| Crystal | Symmetry | Case | Method | Remark | Result |
|---|---|---|---|---|---|
| CaCd2Sb2 | P-3m1 | - | HSE06@PBE | doubtful: the step to a band edge, which was taken from another method's bands, may not hold here | calculated VBM–CBM gap 0.53 eV |
| ordered Mo0.5W0.5S0.5Se1.5 | P3m1 | under uniaxial strain of +3% in the [0001] direction | rev-vdW-DF2 | - | mean ε_trans -0.111 % |
| ordered Sr0.5Ca0.5CrF5 | I4/mmm | - | PBE+U | - | maximum local spin moment 2.930 Bohr magnetons |
| Fe2PdPt3Ni2 | Pmmm | - | EAM (force field) | - | volume 12.8 Å³/atom |